Simulation summary

At the r2SCAN level, ScGaH4F2 (I4/mmm, No. 139) shows a mean electron effective mass of 1.26 electron masses.

At the r2SCAN+rVV10 level, Pb2CaB6O12 (R-3) (-2.25% biaxial strain in the (0001) plane, other dimensions held) shows a mean electron effective mass of 1.89 electron masses.

According to optPBE-vdW, C2N4O4Se3 (C2/c) has a mean electron effective mass of 2.07 electron masses.

According to r2SCAN, K3TeO3F3 (R3, No. 146) ((0001) biaxial strain, ε = -3%) has a mean electron effective mass of 0.76 electron masses.

According to PBEsol, Sr3Sc4O9 (R3, No. 146) has a mean electron effective mass of 0.71 electron masses.

At the TASK level, Pb2Zn3S2Se3 (Imm2, No. 44) shows a mean electron effective mass of 1.32 electron masses.

According to r2SCAN, MnTiCl6 (R-3, No. 148) (remark: doubtful) has a mean electron effective mass of 1.60 electron masses.

At the rVV10 level, C6H8Al2O4 (P-1) (+1% uniaxial strain along [001]) shows a mean electron effective mass of 0.81 electron masses.

According to PBEsol, CaHfO3 (P6_3/mmc, No. 194) has a mean electron effective mass of 0.46 electron masses.

At the r2SCAN level, Cs2Na2HfTe4 (C222, No. 21) (remark: doubtful) shows a mean electron effective mass of 1.33 electron masses.

According to revTPSS, Si2ZrGeO8 (I-42m, No. 121) has a mean electron effective mass of 0.35 electron masses.

According to r2SCAN, ZnGaAlS4 (I-4) (at 2 GPa) (remark: doubtful) has a mean electron effective mass of 0.45 electron masses.

According to r2SCAN, As3N5 (C2/c) (at 5 GPa) has a mean electron effective mass of 0.36 electron masses.

According to MS0, In3Al3P4As2 (P3m1, No. 156) (remark: doubtful) has a mean electron effective mass of 0.12 electron masses.

According to HISS, Mg2CdZnO4 (P3m1, No. 156) (+2.4% biaxial strain parallel to (0001), zero out-of-plane strain) has a mean electron effective mass of 0.39 electron masses.

At the PBEsol level, LaKF4 (P4/mmm, No. 123) (in the LaAgF4 lattice) (remark: doubtful) shows a mean electron effective mass of 4.08 electron masses.

According to MVS, Mg2SnSe4 (Cmc2_1, No. 36) has a mean electron effective mass of 0.41 electron masses.

According to rev-vdW-DF2, Kr (P6_3/mmc, No. 194) (2 GPa) has a mean electron effective mass of 0.39 electron masses. As measured, Kr (solid, Fm-3m) at ambient pressure has an electron mass of 0.5 m_e (from Wannier series of methyl iodide impurity, impurity absorption spectra).

At the LDA level, Ca2AgBiTe4 (P2/m, No. 10) (remark: doubtful) shows a mean electron effective mass of 0.18 electron masses.

At the PBEsol level, MoMnCl5 (C2/c) (remark: doubtful) shows a mean electron effective mass of 1.34 electron masses.

At the mTASK level, Mg2PbF6 (P-31m, No. 162) shows a mean electron effective mass of 1.22 electron masses.

According to HLE16, ZrTi2Pt3Si3 (P3m1) (-2% biaxial strain in the (0001) plane) has a mean electron effective mass of 0.46 electron masses.

At the r2SCAN level, Na3TeF (Pm-3m, No. 221) ((001) biaxial strain, ε = +0.5%) shows a mean electron effective mass of 0.26 electron masses.

At the mBEEF level, Cs2HfF6 (Fm-3m, No. 225) shows a mean electron effective mass of 0.52 electron masses.

According to HSE06, In2Al3AsSb4 (R3m, No. 160) has a mean electron effective mass of 0.07 electron masses.

At the WC level, K2LiAs (Cmcm, No. 63) shows a mean electron effective mass of 0.15 electron masses.

At the MS2 level, In2CN2O2 (P6_3/mmc, No. 194) shows a mean electron effective mass of 0.39 electron masses.

According to MS2, Cs6OSe2 (P-3m1, No. 164) has a mean electron effective mass of 0.38 electron masses.

According to LDA, CH6BF4N3 (R3m, No. 160) (3 GPa) has a mean electron effective mass of 1.96 electron masses.

At the r2SCAN+D3(BJ) level, C22H12S4 (P-1, No. 2) (4 GPa) (remark: doubtful: the cell isn't fully relaxed) shows a mean electron effective mass of 2.35 electron masses.

According to r2SCAN, CaPdO3 (P63mc) (on the lattice of CaNiO3) has a mean electron effective mass of 1.16 electron masses.

At the r2SCAN level, In2AlGaSe4 (P1, No. 1) ((010) biaxial strain, ε = -0.8%) shows a mean electron effective mass of 0.19 electron masses.